Computed values

At the DFT-r2SCAN level, C54 TiSi2(001) under a thin melt-quenched Ta layer (layer of 26 atoms per nm², mean of 2 samples, 157 Å² surface cell, with a the shortest axis and c the longest) (remark: a learned potential made the layer; the bare face reconstructs in this cell) shows an average Si–Ta bond length between deposited atoms and the substrate of 2.72 angstrom and an average Ti–Ta bond length between deposited atoms and the substrate of 3.05 angstrom.